Computed values

Within PBE, MoVLiO₆ (Cc) is found to have a density of 1.14 g/cm³ and a cohesive energy of 5.70 eV/atom. Within PBE, MnC₂O₅ (Fdd2) is found to have a volume of 21.3 Å³/atom. ScY₂B₅ (Cmcm) was studied in PBE, where its energy of formation equals -0.60 eV/atom. Within r²SCAN, NaBa2InO2(O2)2 (C2) is found to have a volume of 15.2 Å³/atom.